{"formula": "HfWO5", "sg": "Pmn21", "case": "+0.5% biaxial strain in the (010) plane", "xc": "DFT-LDA", "length of lattice vector a [Å]": 3.831, "length of lattice vector b [Å]": 3.862, "lattice parameter c [Å]": 13.19, "ρ [g/cm³]": 7.527, "nearest-neighbor distance averaged over all atoms [Å]": 1.888, "minimum first-shell distance around W [Å]": 1.780}
{"formula": "cubic Rb3GdCl6", "sg": "Fm-3m, cubic", "xc": "PBE+U", "length of lattice vector a [Å]": 11.57}